Simulation summary

r2SCAN run on Be4TeO3 (P-43m, #215) (remark: doubtful: the cell and its end members may not have kept one structure) finished: alloy formation enthalpy from the F-43m parent compounds BeTe and BeO = 801.0 meV atom⁻¹
rMS-RPBEl run on Be2TeO (P-4m2) (remark: doubtful: the cell and its end members may not have kept one structure) finished: alloy formation enthalpy from the F-43m parent compounds BeTe and BeO = 695.7 meV atom⁻¹